First-principles data

compound  space group  case  functional  remark  result
β-Si₃N₄  -  interstitial O paired with a Ge-on-Si substitution, charge -1, spin 1/2, about C1 symmetry, nucleus: N with 2 Si at 1.71 to 1.78 Å and 1 Ge at 1.82 Å, 2.17 Å from the atom with the most spin  DD-PBE0 on HSE06 geometries  this charge is never the stable one; the sign means little, as η is near 1  ¹⁴N NQCC 1.61 MHz
wurtzite GaN  P6₃mc  Ga vacancy paired with a Ge-on-Ga substitution, charge -1, spin 1/2, about Cs symmetry, nucleus: N with 4 Ga at 1.94 to 1.98 Å, 2.97 Å from the atom with the most spin, mean of 2 alike  r2SCAN on HSE06 geometries  -  ¹⁴N NQCC -0.06 MHz; integrated spin magnetization in the atom's Voronoi volume 0.038 electrons